Computed values

compound & symmetry & case & theory & remark & result \\
\hline
CdMgO₆Zn₄ & P3, #143 & neutral Cd on the Zn site (site 2 of 2), calculated in a cell of 36 atoms & HSE06 & - & calculated largest gap near E_F 2.503 eV; calculated HOMO-LUMO energy gap ΔE_HL 2.503 eV \\
Ba₂O₈Zr₃ & C2/m, #12 & - & HSE06 & - & calculated largest gap near E_F 5.472 eV; calculated HOMO-LUMO energy gap ΔE_HL 5.472 eV \\
Br₆ReTl₂ & C2/m, #12 & Te on the Br site (site 1 of 2), substitution level 1/24 & rVV10 & not the ground state; doubtful: the cell isn't fully relaxed & calculated largest gap near E_F 0.451 eV; calculated HOMO-LUMO energy gap ΔE_HL 0.000 eV \\
ClF₃K₂Pd & Amm2, #38 & neutral missing Pd atom, calculated in a cell of 28 atoms & HSE06 & - & calculated largest gap near E_F 2.196 eV; calculated HOMO-LUMO energy gap ΔE_HL 0.852 eV; total spin magnetic moment of the cell 0.000 μ_B; maximum local spin moment 0.556 μ_B \\